Calculated properties

- neutral La atom interacting with a neutral Lu atom in vacuum, spin treatment: unrestricted, state: lowest found: scalar-relativistic r2SCAN expectation value of S² (2.6 Å apart) 6.17
- neutral Zn atom interacting with a neutral Br atom in vacuum, spin treatment: unrestricted, state: lowest found: scalar-relativistic r2SCAN expectation value of S² (0.6 Å apart) 0.75, expectation value of S² (0.7 Å apart) 0.76, expectation value of S² (0.8 Å apart) 0.75, expectation value of S² (0.9 Å apart) 0.75, expectation value of S² (1 Å apart) 0.75, expectation value of S² (1.1 Å apart) 0.75
- neutral N atom interacting with a neutral As atom in vacuum, spin treatment: unrestricted, state: lowest found: scalar-relativistic r2SCAN expectation value of S² (0.4 Å apart) 0.08, expectation value of S² (0.45 Å apart) 0.39, expectation value of S² (0.5 Å apart) 2.00, expectation value of S² (0.6 Å apart) 2.00, expectation value of S² (0.7 Å apart) 2.01, expectation value of S² (0.8 Å apart) 0.00
- neutral Ni atom interacting with a neutral Mo atom in vacuum, spin treatment: unrestricted, state: lowest found: scalar-relativistic r2SCAN expectation value of S² (0.25 Å apart) 2.00, expectation value of S² (0.3 Å apart) 0.00, expectation value of S² (0.35 Å apart) 2.00, expectation value of S² (0.4 Å apart) 2.01, expectation value of S² (0.45 Å apart) 2.02, expectation value of S² (0.5 Å apart) 2.02
- neutral Ni atom interacting with a neutral Cs atom in vacuum, spin treatment: unrestricted, state: lowest found: scalar-relativistic r2SCAN expectation value of S² (2.2 Å apart) 0.76
- neutral Rh atom interacting with a neutral Cs atom in vacuum, spin treatment: unrestricted, state: lowest found: scalar-relativistic r2SCAN expectation value of S² (0.35 Å apart) 0.00, expectation value of S² (0.4 Å apart) 0.00, expectation value of S² (0.45 Å apart) 0.00, expectation value of S² (0.5 Å apart) 0.00, expectation value of S² (0.6 Å apart) 2.01, expectation value of S² (0.7 Å apart) 1.01
- neutral Rb atom interacting with a neutral Pb atom in vacuum, spin treatment: unrestricted, state: lowest found: scalar-relativistic r2SCAN expectation value of S² (1.4 Å apart) 0.76, expectation value of S² (1.5 Å apart) 0.76, expectation value of S² (1.6 Å apart) 0.76, expectation value of S² (1.8 Å apart) 0.76, expectation value of S² (2 Å apart) 0.75, expectation value of S² (2.2 Å apart) 0.75
- neutral Sn atom interacting with a neutral Ba atom in vacuum, spin treatment: unrestricted, state: lowest found: scalar-relativistic r2SCAN expectation value of S² (2.4 Å apart) 0.00, expectation value of S² (2.6 Å apart) 2.01, expectation value of S² (2.8 Å apart) 2.01